Computed values

InCuY [P63/mmc, #194]
functional: MACE-MPA-0 (machine-learned potential)
elastic stiffness constant C44: 33.68 GPa
Poisson's ratio from the Hill-averaged bulk and shear moduli: 0.266
longitudinal wave speed cL in a polycrystal: 3.884 km s⁻¹
vt (polycrystal): 2.192 km s⁻¹
θD from the mean sound velocity: 259.3 K

Cu2Ba [P6/mmm, #191], on the lattice of BaAu2
functional: r2SCAN
average nearest-neighbor distance: 3.027 Å
⟨dNN⟩ (Cu site, 3-fold coordination): 2.792 Å

SnGaAg2Ba [Imm2, #44]
functional: PBEsol
bulk modulus: 57 GPa

Pb3La6O2 [I4/mmm, #139]
functional: LDA
density of electronic states g(E) within roughly 0.4 eV on either side of the Fermi level: 0.591 states/eV per atom